Al2Te3 (Cc), at 1 GPa by PBEsol+D3 -> calculated E_g 1.4 eV [measured: Al2Te3 (phase not stated) at ambient pressure: band gap = 2.5 eV]
Ti3TeSe5 (P31m) by HSE06+D3(BJ) -> calculated E_g 0.0 eV
B-Ta2O5 (C2/c), -1.5% biaxial strain in the (001) plane, other dimensions held by HISS -> calculated E_g 5.6 eV [measured: unstrained Ta2O5 (phase not stated): band gap = 4.0 eV]
Mg3NCl2I (Pm) by LDA -> calculated E_g 2.1 eV
SnGe4 (R3m) by HISS -> calculated E_g 0.0 eV
In5N3P2 (R-3m) by optPBE-vdW -> calculated E_g 0.0 eV
Zr3Sn2S5Se5 (P3m1) by B1WC -> calculated E_g 1.0 eV
K2Sn2Se5S (P1) by evGW@r2SCAN -> calculated E_g 2.7 eV
Nb4CN (P-3m1) by PBEsol+DMFT -> calculated E_g 0.0 eV
Pd3InSnBi (R3), lattice fixed to that of Au3InSnBi by OFR2 -> calculated E_g 0.0 eV
LuCu4In (F-43m), (001)-plane biaxial strain: +2.4% by PBEsol -> calculated E_g 0.0 eV
Ba2AgSbO6 (I4/m) by HSE06 -> calculated E_g 2.1 eV